Simulation summary

tetragonal rutile O$_2$Sn, migration of the Co interstitial, path: the lowest for long-range travel along one line, charge +2
functional: PBEsol
remark: not checked against measurements
diffusion barrier: 0.24 eV
ΔV$_m$ (> 0 if the migration barrier rises under compression): 1.4 Å³